Calculations on Ca6Cu2Sn7 [C2/m] (r2SCAN structure, axes b < c < a) with r²SCAN + SOC + Boltzmann transport with a constant mean free path (remark: the same calculation in r2SCAN missed its lab check; so anisotropic that a polycrystal's value can lie far from the mean) yield an apparent carrier density from the size of the mean Hall coefficient at 295 K of 0.570 ×10²² cm⁻³ and a Hall mobility at 295 K per nm of mean free path of 3.48 cm²/(V s).
With PBEsol + Boltzmann transport with a constant mean free path, we obtain for Na3Hg2 [P42/mnm] (r2SCAN structure) (remark: the same calculation in r2SCAN missed its lab check; so anisotropic that a polycrystal's value can lie far from the mean) an apparent carrier density from the size of the mean Hall coefficient at 295 K of 1.58 ×10²² cm⁻³ and a Hall mobility at 295 K per nm of mean free path of 1.51 cm²/(V s).
With LAK + Boltzmann transport with a constant mean free path, we obtain for Pd5CdAs [P4/mmm] (r2SCAN structure) (remark: the same calculation in r2SCAN missed its lab check) an apparent carrier density from the size of the mean Hall coefficient at 295 K of 2.54 ×10²² cm⁻³ and a Hall mobility at 295 K per nm of mean free path of 1.60 cm²/(V s).
Calculations on Heusler Ni2NbSn (r2SCAN structure) with HSE06 + Boltzmann transport with a constant mean free path (remark: the same calculation in r2SCAN missed its lab check; the lattice has imaginary phonons at 295 K in one or more functionals) yield an apparent carrier density from the size of the mean Hall coefficient at 295 K of 2.58 ×10²² cm⁻³ and a Hall mobility at 295 K per nm of mean free path of 1.97 cm²/(V s).
With r²SCAN + SOC + Boltzmann transport with a constant mean free path, we obtain for LaNi2Sn2 [I4/mmm] (r2SCAN structure) (remark: the same calculation in r2SCAN missed its lab check) an apparent carrier density from the size of the mean Hall coefficient at 295 K of 3.95 ×10²² cm⁻³ and a Hall mobility at 295 K per nm of mean free path of 1.27 cm²/(V s).
Calculations on thallium monosulfide [R-3m] (r2SCAN structure) with r²SCAN + SOC + Boltzmann transport with a constant mean free path (remark: the same calculation in r2SCAN missed its lab check; without dispersion, so weakly bound layers or chains may lie too far apart; its Fermi surface is small, so slight doping could change this greatly; it has a gap, or nearly one, in some functional, so may be no metal; so anisotropic that a polycrystal's value can lie far from the mean) yield an apparent carrier density from the size of the mean Hall coefficient at 295 K of 0.0356 ×10²² cm⁻³ and a Hall mobility at 295 K per nm of mean free path of 6.39 cm²/(V s).
Calculations on Ca2Ni3Ge2 [Pmma] (r2SCAN structure, axes b < c < a) with PBEsol + Boltzmann transport with a constant mean free path (remark: the same calculation in r2SCAN missed its lab check; so anisotropic that a polycrystal's value can lie far from the mean) yield an apparent carrier density from the size of the mean Hall coefficient at 295 K of 5.55 ×10²² cm⁻³ and a Hall mobility at 295 K per nm of mean free path of 0.583 cm²/(V s).
Calculations on Nb5Ni4P4 [I4/m] (r2SCAN structure) with r²SCAN + Boltzmann transport with a constant mean free path (remark: this method missed its lab check) yield an apparent carrier density from the size of the mean Hall coefficient at 295 K of 3.52 ×10²² cm⁻³ and a Hall mobility at 295 K per nm of mean free path of 0.756 cm²/(V s).
Calculations on CaAu2Ge2 [I4/mmm] (r2SCAN structure) with r²SCAN + SOC + Boltzmann transport with a constant mean free path (remark: the same calculation in r2SCAN missed its lab check) yield an apparent carrier density from the size of the mean Hall coefficient at 295 K of 7.96 ×10²² cm⁻³ and a Hall mobility at 295 K per nm of mean free path of 0.534 cm²/(V s).
Calculations on orthorhombic Y3Ge5 (r2SCAN structure, axes a < c < b) with HSE06 + Boltzmann transport with a constant mean free path (remark: the same calculation in r2SCAN missed its lab check; so anisotropic that a polycrystal's value can lie far from the mean) yield an apparent carrier density from the size of the mean Hall coefficient at 295 K of 0.936 ×10²² cm⁻³ and a Hall mobility at 295 K per nm of mean free path of 2.18 cm²/(V s).
Calculations on YGe3 [Cmcm] (r2SCAN structure, axes c < a < b) with r²SCAN + SOC + Boltzmann transport with a constant mean free path (remark: the same calculation in r2SCAN missed its lab check; so anisotropic that a polycrystal's value can lie far from the mean) yield an apparent carrier density from the size of the mean Hall coefficient at 295 K of 17.7 ×10²² cm⁻³ and a Hall mobility at 295 K per nm of mean free path of 0.216 cm²/(V s).
Calculations on LuAg4 [I4/m] (r2SCAN structure) with PBEsol + Boltzmann transport with a constant mean free path (remark: the same calculation in r2SCAN missed its lab check) yield an apparent carrier density from the size of the mean Hall coefficient at 295 K of 3.04 ×10²² cm⁻³ and a Hall mobility at 295 K per nm of mean free path of 1.32 cm²/(V s).
Calculations on TlCu2S2 [I4/mmm] (r2SCAN structure) with r²SCAN + SOC + Boltzmann transport with a constant mean free path (remark: the same calculation in r2SCAN missed its lab check; so anisotropic that a polycrystal's value can lie far from the mean) yield an apparent carrier density from the size of the mean Hall coefficient at 295 K of 1.57 ×10²² cm⁻³ and a Hall mobility at 295 K per nm of mean free path of 1.88 cm²/(V s).
Calculations on MoSi2-type Ti2Zn (r2SCAN structure) with LAK + Boltzmann transport with a constant mean free path (remark: the same calculation in r2SCAN missed its lab check) yield an apparent carrier density from the size of the mean Hall coefficient at 295 K of 9.25 ×10²² cm⁻³ and a Hall mobility at 295 K per nm of mean free path of 0.585 cm²/(V s).
Calculations on titanium diarsenide [Pnnm] (r2SCAN structure, axes c < a < b) with r²SCAN + SOC + Boltzmann transport with a constant mean free path (remark: the same calculation in r2SCAN missed its lab check; so anisotropic that a polycrystal's value can lie far from the mean) yield an apparent carrier density from the size of the mean Hall coefficient at 295 K of 0.361 ×10²² cm⁻³ and a Hall mobility at 295 K per nm of mean free path of 2.80 cm²/(V s).
Calculations on LiCaSi2 [Pnma] (r2SCAN structure, axes b < a < c) with r²SCAN + Boltzmann transport with a constant mean free path (remark: this method missed its lab check; so anisotropic that a polycrystal's value can lie far from the mean) yield an apparent carrier density from the size of the mean Hall coefficient at 295 K of 1.11 ×10²² cm⁻³ and a Hall mobility at 295 K per nm of mean free path of 2.08 cm²/(V s).
With LAK + Boltzmann transport with a constant mean free path, we obtain for LaRe2Si2 [Imma] (r2SCAN structure, axes a < b < c) (remark: the same calculation in r2SCAN missed its lab check; so anisotropic that a polycrystal's value can lie far from the mean) an apparent carrier density from the size of the mean Hall coefficient at 295 K of 5.80 ×10²² cm⁻³ and a Hall mobility at 295 K per nm of mean free path of 0.324 cm²/(V s).
With PBEsol + Boltzmann transport with a constant mean free path, we obtain for Ca3Ir4Si4 [I-43m] (r2SCAN structure) (remark: the same calculation in r2SCAN missed its lab check) an apparent carrier density from the size of the mean Hall coefficient at 295 K of 3.28 ×10²² cm⁻³ and a Hall mobility at 295 K per nm of mean free path of 0.567 cm²/(V s).
With PBEsol + Boltzmann transport with a constant mean free path, we obtain for Ni2Zn3Si [Fd-3m] (r2SCAN structure) (remark: the same calculation in r2SCAN missed its lab check) an apparent carrier density from the size of the mean Hall coefficient at 295 K of 2.85 ×10²² cm⁻³ and a Hall mobility at 295 K per nm of mean free path of 1.73 cm²/(V s).
With LAK + Boltzmann transport with a constant mean free path, we obtain for LiPtIn2 [Fm-3m] (r2SCAN structure) (remark: the same calculation in r2SCAN missed its lab check) an apparent carrier density from the size of the mean Hall coefficient at 295 K of 2.51 ×10²² cm⁻³ and a Hall mobility at 295 K per nm of mean free path of 2.08 cm²/(V s).
Calculations on ZrAl3-type Pd3In (r2SCAN structure) with r²SCAN + SOC + Boltzmann transport with a constant mean free path (remark: the same calculation in r2SCAN missed its lab check) yield an apparent carrier density from the size of the mean Hall coefficient at 295 K of 0.574 ×10²² cm⁻³ and a Hall mobility at 295 K per nm of mean free path of 3.50 cm²/(V s).
Calculations on TaMoN [P4/nmm] (r2SCAN structure) with LAK + Boltzmann transport with a constant mean free path (remark: the same calculation in r2SCAN missed its lab check; the lattice has imaginary phonons at 295 K in one or more functionals; so anisotropic that a polycrystal's value can lie far from the mean) yield an apparent carrier density from the size of the mean Hall coefficient at 295 K of 2.15 ×10²² cm⁻³ and a Hall mobility at 295 K per nm of mean free path of 2.16 cm²/(V s).
Calculations on ZrCuSiAs [P4/nmm] (r2SCAN structure) with r²SCAN + SOC + Boltzmann transport with a constant mean free path (remark: the same calculation in r2SCAN missed its lab check; so anisotropic that a polycrystal's value can lie far from the mean) yield an apparent carrier density from the size of the mean Hall coefficient at 295 K of 0.921 ×10²² cm⁻³ and a Hall mobility at 295 K per nm of mean free path of 2.16 cm²/(V s).
With HSE06 + Boltzmann transport with a constant mean free path, we obtain for LuGe2 [Cmcm] (r2SCAN structure, axes c < a < b) (remark: the same calculation in r2SCAN missed its lab check; so anisotropic that a polycrystal's value can lie far from the mean) an apparent carrier density from the size of the mean Hall coefficient at 295 K of 2.15 ×10²² cm⁻³ and a Hall mobility at 295 K per nm of mean free path of 2.24 cm²/(V s).
Calculations on TaRhTe4 [Pmn21] (r2SCAN structure, axes a < b < c) with r²SCAN + SOC + Boltzmann transport with a constant mean free path (remark: the same calculation in r2SCAN missed its lab check; without dispersion, so weakly bound layers or chains may lie too far apart; its Fermi surface is small, so slight doping could change this greatly; so anisotropic that a polycrystal's value can lie far from the mean) yield an apparent carrier density from the size of the mean Hall coefficient at 295 K of 0.0286 ×10²² cm⁻³ and a Hall mobility at 295 K per nm of mean free path of 7.87 cm²/(V s).
With PBEsol + Boltzmann transport with a constant mean free path, we obtain for RuSn2 [I4/mcm] (r2SCAN structure) (remark: the same calculation in r2SCAN missed its lab check) an apparent carrier density from the size of the mean Hall coefficient at 295 K of 4.96 ×10²² cm⁻³ and a Hall mobility at 295 K per nm of mean free path of 1.18 cm²/(V s).
Calculations on SrNiSi3 [I4mm] (r2SCAN structure) with PBEsol + Boltzmann transport with a constant mean free path (remark: the same calculation in r2SCAN missed its lab check) yield an apparent carrier density from the size of the mean Hall coefficient at 295 K of 4.48 ×10²² cm⁻³ and a Hall mobility at 295 K per nm of mean free path of 0.937 cm²/(V s).
With r²SCAN + SOC + Boltzmann transport with a constant mean free path, we obtain for AuCu3-type ScGa3 (r2SCAN structure) (remark: the same calculation in r2SCAN missed its lab check) an apparent carrier density from the size of the mean Hall coefficient at 295 K of 3.70 ×10²² cm⁻³ and a Hall mobility at 295 K per nm of mean free path of 1.82 cm²/(V s).
Calculations on Re7B3 [P63mc] (r2SCAN structure) with r²SCAN + SOC + Boltzmann transport with a constant mean free path (remark: the same calculation in r2SCAN missed its lab check) yield an apparent carrier density from the size of the mean Hall coefficient at 295 K of 6.28 ×10²² cm⁻³ and a Hall mobility at 295 K per nm of mean free path of 0.589 cm²/(V s).
Calculations on BaNb4O6 [P4/mmm] (r2SCAN structure) with r²SCAN + SOC + Boltzmann transport with a constant mean free path (remark: the same calculation in r2SCAN missed its lab check) yield an apparent carrier density from the size of the mean Hall coefficient at 295 K of 8.23 ×10²² cm⁻³ and a Hall mobility at 295 K per nm of mean free path of 0.309 cm²/(V s).
With r²SCAN + SOC + Boltzmann transport with a constant mean free path, we obtain for Heusler Ni2NbGa [Fm-3m] (r2SCAN structure) (remark: the same calculation in r2SCAN missed its lab check; the lattice has imaginary phonons at 295 K in one or more functionals) an apparent carrier density from the size of the mean Hall coefficient at 295 K of 2.07 ×10²² cm⁻³ and a Hall mobility at 295 K per nm of mean free path of 2.40 cm²/(V s).
With HSE06 + Boltzmann transport with a constant mean free path, we obtain for HfBe2 [P6/mmm] (r2SCAN structure) (remark: the same calculation in r2SCAN missed its lab check; the lattice has imaginary phonons at 295 K in one or more functionals) an apparent carrier density from the size of the mean Hall coefficient at 295 K of 3.73 ×10²² cm⁻³ and a Hall mobility at 295 K per nm of mean free path of 1.84 cm²/(V s).